When LiSiBO4 (space group I-4) is calculated with r2SCAN+rVV10, the density ρ is 2.80 g cm⁻³, the ΔE vs. competing phases is -11 meV/atom and the cohesive energy is 6.26 eV per atom.